r2SCAN meta-GGA gives TaMoFe in P4/nmm a CIE 1976 lightness of 80, an a* coordinate in CIELAB color space of 0.00, a CIELAB yellow-blue coordinate b* of 0.00 and a CIELAB chroma of 1.
r2SCAN meta-GGA predicts that Ca2MgRh2Sn3 in Cm has a CIE 1976 lightness of 74, an a* coordinate in CIELAB color space of 0.00, a CIELAB yellow-blue coordinate b* of 3 and a CIELAB chroma of 3.
r2SCAN meta-GGA predicts that CaHfZn17 in R3m has a CIE 1976 lightness of 82, an a* coordinate in CIELAB color space of 1, a CIELAB yellow-blue coordinate b* of -4 and a CIELAB chroma of 4.
r2SCAN+rVV10 gives KIrCl6 in F-43m a CIE 1976 lightness of 28, an a* coordinate in CIELAB color space of 4, a CIELAB yellow-blue coordinate b* of -16 and a CIELAB chroma of 16.
r2SCAN meta-GGA predicts that Mg6NiPd5 in Cmmm has a CIE 1976 lightness of 84, an a* coordinate in CIELAB color space of -1, a CIELAB yellow-blue coordinate b* of 10 and a CIELAB chroma of 10.
r2SCAN meta-GGA predicts that La3NiPd3 in Imm2 has a CIE 1976 lightness of 77, an a* coordinate in CIELAB color space of 3, a CIELAB yellow-blue coordinate b* of 3 and a CIELAB chroma of 5.
r2SCAN meta-GGA gives MgHf2Pd2 in P4/mbm a CIE 1976 lightness of 78, an a* coordinate in CIELAB color space of 1, a CIELAB yellow-blue coordinate b* of 2 and a CIELAB chroma of 2.
r2SCAN meta-GGA gives Mg5In6Ga in Immm a CIE 1976 lightness of 94, an a* coordinate in CIELAB color space of 0.00, a CIELAB yellow-blue coordinate b* of -1 and a CIELAB chroma of 1.
r2SCAN meta-GGA gives CaPt2InGe in P4/nmm a CIE 1976 lightness of 82, an a* coordinate in CIELAB color space of -2, a CIELAB yellow-blue coordinate b* of 20 and a CIELAB chroma of 20.
r2SCAN meta-GGA gives Sr2Pt3Ge in R-3m a CIE 1976 lightness of 82, an a* coordinate in CIELAB color space of 1, a CIELAB yellow-blue coordinate b* of 8 and a CIELAB chroma of 8.
r2SCAN meta-GGA predicts that PrNi2 in Fd-3m has a CIE 1976 lightness of 82, an a* coordinate in CIELAB color space of -1, a CIELAB yellow-blue coordinate b* of -2 and a CIELAB chroma of 2.
r2SCAN meta-GGA predicts that SrPd2InSn in P4/nmm has a CIE 1976 lightness of 85, an a* coordinate in CIELAB color space of -6, a CIELAB yellow-blue coordinate b* of 20 and a CIELAB chroma of 21.
r2SCAN meta-GGA gives Ca4YZn5 in P4/mmm a CIE 1976 lightness of 75, an a* coordinate in CIELAB color space of 0.00, a CIELAB yellow-blue coordinate b* of -6 and a CIELAB chroma of 6.
r2SCAN meta-GGA predicts that RuAu5Zn6 in Cmmm has a CIE 1976 lightness of 80, an a* coordinate in CIELAB color space of 4, a CIELAB yellow-blue coordinate b* of 1 and a CIELAB chroma of 4.
r2SCAN meta-GGA predicts that TiWAs4 in Cm has a CIE 1976 lightness of 76, an a* coordinate in CIELAB color space of 2, a CIELAB yellow-blue coordinate b* of 0.00 and a CIELAB chroma of 2.
r2SCAN meta-GGA gives Rh2AuIn in P4/mmm a CIE 1976 lightness of 80, an a* coordinate in CIELAB color space of 0.00, a CIELAB yellow-blue coordinate b* of 4 and a CIELAB chroma of 4.
r2SCAN meta-GGA predicts that MgGaAl2 in P4/mmm has a CIE 1976 lightness of 95, an a* coordinate in CIELAB color space of 0.00, a CIELAB yellow-blue coordinate b* of 1 and a CIELAB chroma of 1.
r2SCAN meta-GGA predicts that Ba3MgIn in Cmcm has a CIE 1976 lightness of 81, an a* coordinate in CIELAB color space of -11, a CIELAB yellow-blue coordinate b* of 6 and a CIELAB chroma of 12.
r2SCAN meta-GGA gives MgPt5 in Cmmm a CIE 1976 lightness of 87, an a* coordinate in CIELAB color space of 0.00, a CIELAB yellow-blue coordinate b* of 3 and a CIELAB chroma of 3.
r2SCAN+rVV10 gives Ba2MgPd3Sb4 in P-4m2 a CIE 1976 lightness of 62, an a* coordinate in CIELAB color space of 5, a CIELAB yellow-blue coordinate b* of -6 and a CIELAB chroma of 8.
r2SCAN meta-GGA gives Ca3Cu7Ag2 in R-3m a CIE 1976 lightness of 84, an a* coordinate in CIELAB color space of 4, a CIELAB yellow-blue coordinate b* of 9 and a CIELAB chroma of 10.
r2SCAN meta-GGA gives InZrS2 in R3m a CIE 1976 lightness of 58, an a* coordinate in CIELAB color space of -9, a CIELAB yellow-blue coordinate b* of -20 and a CIELAB chroma of 22.
r2SCAN+rVV10 gives Sc3CF3 in R-3 a CIE 1976 lightness of 56, an a* coordinate in CIELAB color space of -9, a CIELAB yellow-blue coordinate b* of -7 and a CIELAB chroma of 11.
r2SCAN meta-GGA predicts that ThPaNi2As2 in P-3m1 has a CIE 1976 lightness of 74, an a* coordinate in CIELAB color space of -4, a CIELAB yellow-blue coordinate b* of 3 and a CIELAB chroma of 5.